Calculated properties

According to transition-state theory on HSE06-D3(BJ)//r2SCAN+rVV10, tetrakis(dimethylamido)hafnium adsorbed on a full inhibitor layer of HCOOH (bound by HCOOH + OH* → CHO2* + H2O; 6.7 per nm²), less one molecule per cell, on amorphous HfO2 film surface with an areal OH density of 6.7/nm² (1.19 nm² supercell) (remark: not checked against measurements; one patch of a glass that a learned potential made; with estimated vibrations) has an Arrhenius activation energy for molecular desorption (250 °C) of 1.17 eV, a decadic logarithm of the molecular desorption rate constant in s⁻¹ at 150 °C of 9.8 and a decadic logarithm of the molecular desorption rate constant in s⁻¹ at 250 °C of 12.5.